{"compound": "free-standing 6-cation-layer (100) slab of body-centred tetragonal P42/mnm AlN", "system": "indexed on a 5.3 × 5.3 × 3.1 Å cell, 2×1 cell, with 2 H2O taken up on each face per 33 Å² cell", "method": "r2SCAN on r2SCAN+rVV10 geometries", "remark": "not checked against measurements", "E − E(bulk P63mc wurtzite + free H2O) at 0 K [meV per cation]": -106.9, "polymorph energy of the parent crystal versus bulk wurtzite (P63mc) [meV per cation]": 63.7}